First-principles data

- Ca3Pb4S7 (C2/m): r²SCAN+rVV10 formation energy per atom -1.43 eV/atom
- Ga6O14Sr5 (P21/c): DFT-r2SCAN formation energy per atom -2.56 eV/atom
- Ba7Nb4O24RbSc4 (P-4m2): DFT-r2SCAN formation energy per atom -3.30 eV/atom
- CdI8Pb3 (P63mc): HSE06+D3 formation energy per atom -0.66 eV/atom
- Cl2F2RbTl3 (R-3m): r²SCAN+rVV10 formation energy per atom -1.76 eV/atom
- K2GaIO6 (Fm-3m): DFT-r2SCAN formation energy per atom -1.25 eV/atom
- Cr3Gd2O12 (Pba2): DFT-r2SCAN formation energy per atom -2.46 eV/atom
- Ca16Cu31NdO64 (P-1): r²SCAN+U formation energy per atom -1.52 eV/atom
- LaRbSe2 (R-3m): r²SCAN+rVV10 formation energy per atom -2.09 eV/atom
- BaCu7HgIn7O16 (C2/m): DFT-HSE06 formation energy per atom -1.23 eV/atom
- GaInTe2 (P21/c): r²SCAN+rVV10 formation energy per atom -0.41 eV/atom
- Al2CaNi (Cmcm): DFT-r2SCAN formation energy per atom -0.50 eV/atom
- CdNTi2 (P-3m1): DFT-PBEsol formation energy per atom -1.10 eV/atom
- Ag4Ca5F24Mg5 (P21/c): DFT-r2SCAN formation energy per atom -3.42 eV/atom
- Al13Zn7Zr6 (Cmmm): DFT-r2SCAN formation energy per atom -0.45 eV/atom
- BiCInZr2 (R3m): DFT-r2SCAN formation energy per atom -0.60 eV/atom
- NaMn7Ir6As (P4/nmm): DFT-r2SCAN formation energy per atom -0.49 eV/atom
- SrB5C2N2H3 (Cmc21): DFT-r2SCAN formation energy per atom -0.64 eV/atom
- Be7NiZn4 (R-3m): DFT-r2SCAN formation energy per atom -0.09 eV/atom
- CuSc7Zr8N16 (I4/mmm): DFT-r2SCAN formation energy per atom -1.95 eV/atom
- Ba3PtS4Se2Zr (Cc): DFT-r2SCAN formation energy per atom -1.88 eV/atom
- Hf3Li4Mg24O40Zn8 (P1): DFT-r2SCAN formation energy per atom -2.69 eV/atom
- O13Sr5V3 (P-3): r²SCAN+U formation energy per atom -3.00 eV/atom
- Al2Ti3W (P-3m1): DFT-r2SCAN formation energy per atom -0.38 eV/atom
- Sr3SnSe4 (Cmmm): r²SCAN+rVV10 formation energy per atom -1.87 eV/atom
- CaPt8Cu18Ag4Zn (P4/mmm): DFT-r2SCAN formation energy per atom -0.12 eV/atom
- HfN3Ta (Pnma): DFT-r2SCAN formation energy per atom -1.47 eV/atom
- Ba25O32Ra7 (Pm-3m): DFT-r2SCAN formation energy per atom -2.70 eV/atom
- GeMg38O40 (P2/m): DFT-r2SCAN formation energy per atom -2.92 eV/atom
- O14Se3Zn4 (I-4): DFT-HSE06 formation energy per atom -0.88 eV/atom
- CaPbS2 (P4/mmm): r²SCAN+rVV10 formation energy per atom -1.56 eV/atom
- N32Si21Sr7 (Pm): DFT-r2SCAN formation energy per atom -1.34 eV/atom